compound  symmetry  system  functional  remark  result
reaction of the SiO$_2$ model cluster Si(OH)$_3$-OSi(OH)$_3$ with two molecules of HF in water that breaks the Si–O bond  -  3 additional explicit water molecules, 1 M preassociated etchant, associative pathway  ωB97M-V/SMD//B3LYP-D4  this method missed its lab check  gas-phase electronic term ΔE‡_gas of the Gibbs energy of activation at 25 °C -24.0 kJ/mol; continuum solvation term of the activation Gibbs energy ΔG‡ at 25 °C -8.3 kJ/mol; zero-point energy contribution to the Gibbs free energy of activation at 25 °C 19.5 kJ/mol; thermal enthalpy part of the Gibbs energy barrier at 25 °C -6.3 kJ/mol; activation entropy term −TΔS‡ at 25 °C 69.7 kJ/mol
clean (111) surface of rhodium  -  Cl atom (in Cl5W; bonded to W, and to Rh of the surface; one of 3 alike) of reacted WCl6 (split into Cl5W (on Rh) and Cl (on Rh)), adsorbate coverage of 1.01 per nm²  RPBE ΔSCF on r2SCAN+rVV10 geometries  not checked against measurements; other products may be lower  Cl 2p3/2 core-level shift (CLS) from Cl bound to W in gas-phase WCl$_6$ after conversion to the vacuum scale by adding the adsorbate-free surface's work function -2.01 eV
ScCu2Si2  I4/mmm  -  TASK  not checked against measurements  combined area of the spin-up and spin-down Fermi surfaces 16.6 Å⁻²; ⟨v$_F$⟩ 8.33 ×10⁵ m/s; DOS at E$_F$ 0.187 states/(eV atom)
cubic diamond (C)  -  substitutional copper impurity, charge -2, spin 1/2, about Cs symmetry, nucleus: C with 4 C at 1.53 to 1.55 Å, 3.96 Å from the atom with the most spin, mean of 2 alike  r2SCAN on HSE06 geometries  in a test radical the isotropic part was over 25% off the all-electron value  isotropic ¹³C hyperfine coupling constant 27.5 MHz; anisotropic ¹³C HFC A$_{aniso}$ (A∥ = A$_{iso}$ + 2A_aniso) 3.07 MHz
amorphous mixed oxide of indium, gallium and zinc in the atomic proportions 4:1:1  -  O atom (bonded to 2 In and 1 Ga; 3.25 Å from the defect) at an O vacancy (charge +2; the missing O was bonded to 4 In; nearest metals In at 2.2 Å, In at 2.2 Å, In at 2.7 Å, In at 3.4 Å and In at 3.7 Å)  HSE06 on r2SCAN geometries  such values missed their lab check; a learned potential made the glass; includes a lasting rearrangement of the glass  ¹⁷O quadrupolar coupling constant C_Q 4.87 MHz
water interstitial (H2O or 2 OH) in a-InGaZnO$_4$ (low density, 5.24 g cm⁻³)  -  at a site beside a void where it rests at charge 0 as two hydroxyls, with O bonded to Zn at 2.04 Å, In at 2.15 Å, In at 2.61 Å, and O bonded to Zn at 1.90 Å, Zn at 2.00 Å  HSE06 (relaxed in HSE06)  a learned potential made the glass; not checked against measurements, and a related check on crystals missed; one site in one model  energy of the dissociated state (two OH groups) relative to the molecular state -0.51 eV
dissociation of adsorbed NH$_2$N into adsorbed NH$_2$ and adsorbed N on the N/Ti-terminated (100) surface of TiN  -  -  r2SCAN+rVV10//rev-vdW-DF2  not checked against measurements  reaction energy for separately adsorbed reactants and products -0.41 eV
cubic CoSi  P2$_1$3, cubic  oxygen interstitial defect, most favorable position, O surrounded by 2 Si and 2 Co atoms, supplied by H$_2$O decomposition with H$_2$ evolution  RPBE on rescaled r2SCAN geometries  not checked against measurements  energy of solution ΔE$_{sol}$ (ZPE not included) 3.86 eV; zero-point-corrected dissolution energy (zero-point term from r²SCAN) 3.69 eV
O at the (11-24)[1-100] symmetric tilt grain boundary in hcp Ru  -  1.55 solute atoms per nm²  r²SCAN  this method missed its lab check  E$_{seg}$ at the most stable site (reference: most stable site in bulk Ru, negative = bound) -1.96 eV
tetragonal NbAl$_3$  I4/mmm, tetragonal  -  r²SCAN  -  a-axis lattice constant 3.831 Å; c lattice constant 8.570 Å
orthorhombic K$_3$Au$_5$In  Imma, orthorhombic  structure optimized with r2SCAN, axes chosen so that b > c > a  r2SCAN with spin–orbit coupling  -  ⟨v$_F$⟩ 4.97 ×10⁵ m/s
a-Si$_3$N$_4$ with 4.3 NH$_2$/nm² and 4.3 NH/nm²  -  reaction [C2H3O2]* + Ru(dmpd)2 → dmpd* + [C2H3O2]Ru(dmpd) (Ru(dmpd)2 = bis(2,4-dimethylpentadienyl)ruthenium) at a full inhibitor layer of acetic acid (bound by AcOH + NH2* → C2H3O2* + NH3; 4.3 per nm²), less one molecule per cell,, surface cell area 1.16 nm²  optB88-vdW//r2SCAN+rVV10  not checked against measurements; from a constrained structure, not a true saddle; its edge-sharing tetrahedra may be unusually reactive; one patch of a glass that a learned potential made; the slab has a lower form  E$_{TS}$ − E(separated reactants) 3.40 eV; activation energy E$_a$ referenced to the adsorbed state 4.48 eV